{"formula": "SmNaS2", "sg": "P4/mmm, no. 123", "case": "under biaxial strain of -0.8% in the (001) plane", "xc": "DFT (PBE)", "net magnetization [μB/atom]": 1.25}